Calculated properties

## Fe2CoNi (P4/mmm)
MACE-MPA-0 (machine-learned potential) results
energy of formation: 0.01 eV/atom

## TiMoS4, 2D sheet
PBEsol results
energy of formation: -1.02 eV/atom

## zirconium diantimonide (Fddd)
PBE results
energy of formation: -0.42 eV/atom

## CuPt-ordered InGaSb2
PBE results
energy of formation: -0.12 eV/atom

## Ge3Si3P8 (Pm)
TPSS results
remark: doubtful: it includes the strain energy of another functional's geometry
energy of formation: 0.11 eV/atom

## WVP2Br2 (P-6m2)
rev-vdW-DF2 results
remark: doubtful
energy of formation: -0.32 eV/atom

## HgMg3S4 (P3m1)
PBE+D3(BJ) results
remark: doubtful: it includes the strain energy of another functional's geometry
energy of formation: -1.19 eV/atom

## Au2PdIn (Pmmm)
revTPSS results
remark: doubtful: it includes the strain energy of another functional's geometry
energy of formation: -0.31 eV/atom